| crystal | symmetry | system | theory | remark | result |
|---|---|---|---|---|---|
| monoclinic ZrO$_{2}$($\bar{1}$11) hydroxylated to 4.5 bridged OH groups/nm² | - | surface O atom (bonded to 3 Zr, and to Si of the adsorbate; 0.9 Å below the adsorbate-free surface's top heavy atom) beside intact adsorbed SiH2I2, adsorbate coverage of 0.75 per nm² | HSE06 ΔSCF on r²SCAN+rVV10 geometries | its lab check passed, but had no case like this; at best metastable, as a reacted form is lower; a bond of the surface opens | BE(O 1s) relative to E$_{vac}$ of the surface prior to adsorption (single-line experimental calibration) 535.14 eV; O 1s CLS relative to the substrate component 0.51 eV |
| As substituting for Si at the metastable form of the coincidence interface of tetragonal MoSi2(110) with O-terminated α-quartz SiO2(0001) | - | one solute atom per 1.59 nm², matched at 9:7 surface cells, rotated by 19°, SiO2 strained by 4.4% and 4% | r2SCAN | this method missed its lab check; an idealized interface, with no sites tried inside the SiO2; the partner has distorted; the clean interface may be only metastable; may not be fully relaxed; the host has moments that may be an artifact; the conductor would break within itself first; the fracture surfaces are metastable; the bare oxygen-rich face may have a lower form | Rice-Wang change in work of separation per solute atom, solute on the MoSi$_{2}$ fracture surface (negative if embrittling) -1.44 eV; change in ideal work of separation per unit area on solute segregation, solute remaining on the MoSi$_{2}$ surface -0.14 J/m² |
| bare cubic TaN(100), distorted | - | C atom (bonded to 3 H and C; one of 4 alike) of intact adsorbed SiH3(NiPr2), coverage 0.65 per nm² | r²SCAN on r²SCAN+rVV10 geometries | the thin slab distorts; the surface is metastable, as it has a lower form; at best metastable, as a reacted form is lower; the hole is probably overscreened in this small cell | final-state Bader charge of C, including the core-hole charge -1.12 e; Bader electrons gained by the adsorbate upon core-hole creation (overestimates the charge transfer) 0.38 |
| rutile titania | P4$_{2}$/mnm, tetragonal | substitutional Co impurity at the Ti site (CoTi), charge +2, spin 3/2, about Cs symmetry, nucleus: Co with 6 O at 1.81 to 1.91 Å, part of the defect, 1.83 Å from the atom with the most spin | HSE06 | transition-metal guests' couplings missed their lab check; a lower, rearranged state exists; the orbital term is left out, and may be large | isotropic hyperfine coupling constant of ⁵⁹Co -59.1 MHz; axial hyperfine interaction constant b for Co-59 (A∥ = a + 2b) -15.3 MHz |
| carborundum | P6$_{3}$mc, hexagonal | Nb on the Si sublattice at the C-terminated core of the Frank partial dislocation of vacancy character, 4H polytype, b = 1/4[0001], line direction ⟨11-20⟩, fault plane (0001), lowest-energy core found, one defect every 12.3 Å along the line | r2SCAN | - | shortest bond length of Nb at the dislocation core in the 0 charge state 2.03 angstrom; Löwdin Q(Nb), core site, charge state 0 1.02 e; Hirshfeld-projected atomic moment of niobium at the dislocation core for defect charge 0 0.64 μ_B; distance r from the core center, most stable site, charge state 0 2.3 angstrom; ΔV/V (Voronoi) of its most favorable site in the clean core (q = 0) 10.4 % |
| BN | - | recoiling B atom, hexagonal BN structure, bonded to 3 N, 192-atom cell at 0 K, at r2SCAN+rVV10's lattice, kicked about 3° off [-1010], 3° from pointing at a bonded neighbour, on a line that passes 0.1 Å from the N atom 1.4 Å ahead, one trajectory after a recoil of 39.1 eV | r²SCAN molecular dynamics | - | time of maximum potential energy 31.7 fs; displacement of the primary knock-on atom from its lattice site at maximum potential energy 0.72 angstrom; minimum B–B distance reached in the cell 1.81 angstrom; minimum B–N distance reached in the cell 0.84 angstrom; minimum N–N distance reached in the cell 1.36 angstrom |
| rutile SnO2 | P42/mnm | Ga on Sn's site next to Ta on Sn's site, charge +1, spin 1/2, about Cs symmetry, nucleus: Ga with 5 O at 1.94 to 2.16 Å, part of the defect, 2.16 Å from the atom with the most spin | r²SCAN on HSE06 geometries | the isotropic part lacks core polarization; in a test radical the isotropic part was over 25% off the all-electron value | gallium-69 contact hyperfine constant -40.4 MHz; ⁶⁹Ga anisotropic hyperfine parameter b (A∥ = a + 2b) 0.85 MHz |
| amorphous InGaZnO$_{4}$ | - | In atom (bonded to 5 O; 3.27 Å from the defect) at interstitial H (charge +1; as a hydroxyl; nearest metals In at 2.5 Å, Zn at 2.5 Å, Zn at 2.5 Å, Ga at 2.8 Å and Zn at 3.1 Å) | HSE06 on r²SCAN geometries | such values missed their lab check, which had only other elements; a learned potential made the glass | quadrupole coupling constant C_Q of ¹¹⁵In 195 MHz |
| α-gallium(III) nitride | - | vacancy–S complex (VGa–SN), charge +1, spin 3/2, about C3v symmetry, nucleus: Ga with 4 N at 1.94 to 1.95 Å, 3.49 Å from the atom with the most spin, mean of 3 alike | r²SCAN on HSE06 geometries | the ground state is unsure; the isotropic part lacks core polarization; in a test radical the isotropic part was over 25% off the all-electron value | gallium-69 contact hyperfine constant -3.00 MHz; ⁶⁹Ga anisotropic hyperfine parameter b (A∥ = a + 2b) 0.21 MHz |
| H-terminated Si(110) (one H per surface Si atom) | - | etch step (*Si)(*SiH)2Si• + COF2(g) → (*Si)(*SiH)2SiF + COF(g) (the dangling bond taking F from COF2), periodic slab with a lateral area of 1.25 nm² | HSE06-D3(BJ)//r²SCAN+rVV10 | its k-points omit Γ, so the gap may be too wide | calculated pre-reaction bandgap of the thin slab with surface states 1.57 eV; E$_{HOMO}$ (slab, before reaction, vs. vacuum) -5.28 eV; E$_{LUMO}$ − E$_{vac}$ of the slab before reaction -3.71 eV; calculated band gap of the thin slab at the transition state, including surface states 1.19 eV; calculated electronic gap of the thin product slab (surface states included, no gas-phase products present) 2.51 eV; E$_{HOMO}$ − E$_{vac}$ of the slab (after the step, any gaseous product desorbed) -5.70 eV |
| TaC | Fm-3m | Ir migration by the vacancy mechanism, on Ta's site, paired with a vacancy of Ta | r2SCAN | - | Bader charge of Ir in the lowest-energy configuration 0.55 e; magnetic moment of the iridium atom in the minimum-energy configuration 0 μ_B; relaxation volume in the lowest-energy state -3.0 Å^3; minimum Ir-C distance in the ground state 2.19 angstrom |
| amorphous In-Ga-Zn oxide (In:Ga:Zn = 1:3:6) | - | In atom (neighbours O at 2.04, 2.08, 2.17, 2.20 and 2.25 Å; nearest metal Ga at 3.11 Å; 2.75 Å from the defect) at an O vacancy holding one H (charge 0; as H on metal; the missing O was bonded to 1 In, 2 Ga and 1 Zn; nearest metals Zn at 1.7 Å, Ga at 1.9 Å, Ga at 2.3 Å, In at 2.7 Å and Ga at 3.2 Å) | r2SCAN | a learned potential made the glass; it may ionize in a larger cell; this form is never the stable one in HSE06 | N$_{s}$↑ − N$_{s}$↓ in the atom's PAW sphere 0.006 electrons; p component of the local spin magnetization in the PAW sphere 0.001 electrons; on-site d spin population (PAW sphere) 0.000 electrons |
| NH2 adsorbed on Mo(321) precovered with 3.0 (CH3)3CN per nm² | - | 1.67 nm² cell | optB88-vdW//rev-vdW-DF2 | the same calculation in rev-vdW-DF2 missed its lab check on clean surfaces; the layer has a lower arrangement that the search missed; the search may have missed a lower arrangement of the layer; the clean surface's cell may differ in width | shift in adsorption energy vs. the clean surface (positive if weaker) 0.20 eV |
| alpha-aluminium oxide | - | substitutional Te impurity at the O site (TeO), overall spin moment 0 μB when the defect charge is +6, 1 μB when it is +5 | HISS | it has rearranged away from the named sites; the same atoms are lower as another defect; an unsure charge correction; this method missed its lab check | (6+/5+) charge transition level above the VBM 1.99 eV; (6+/5+) charge transition level below the CBM 7.46 eV |
| hafnium monocarbide | Fm$\bar{3}$m, cubic | Mn impurity, chemical potentials bounded by the elemental phases or spontaneous vacancy formation, competing compounds not considered | r2SCAN | this method missed its lab check | equilibrium activation energy Q for diffusion via C vacancies in the Hf-rich limit, measured from its lowest-energy site 4.86 eV; activation energy for C-vacancy-mediated diffusion at equilibrium under C-rich conditions, referenced to the most stable site 9.20 eV |
| Si$_{3}$N$_{4}$/GaN (polar faces) | - | Si atom (bonded to 1 O at 1.64 Å and 3 N at 1.75 to 1.80 Å; bonded to the added O; 1.0 Å into the amorphous Si3N4 from the interface at the N face (000-1) of GaN) at a Si dangling bond (backed by three N) with added OH (charge 0; 1.4 Å into the amorphous Si3N4 from the interface at the N face (000-1) of GaN) in a stack | PBEsol ΔSCF on HSE06 geometries | atoms' shifts narrowly missed their lab check; one small model of the interface; the frozen core made Si's shifts 12% too large in test molecules | ΔBE(Si 2p) vs. the interior mean of defect-free amorphous Si$_{3}$N$_{4}$ 0.23 eV; ΔE$_{init}$(Si 2p) relative to the mean binding energy inside defect-free a-Si$_{3}$N$_{4}$ 0.15 eV; ΔBE(Si 2p), final-state component, w.r.t. avg. BE inside defect-free a-Si$_{3}$N$_{4}$ 0.08 eV |